DFT results

With ωB97M-V//ωB97X-D3(BJ), we obtain for the gas-phase fragmentation of SiF2(NCO)⁺ to F⁺ and neutral SiF(NCO) (remark: not checked against measurements) a dissociation energy at 0 K of 13.75 eV.

Calculations on the gas-phase dissociation CHF2CF2CH2F⁻ (in loosely held pieces) → CH2FCF2 + CHF2⁻ (parent molecule: 1,1,2,2,3-pentafluoropropane) with ωB97M-V//ωB97X-D3(BJ) (remark: not checked against measurements; the ion is at best metastable) yield a dissociation energy at 0 K of 3.21 eV.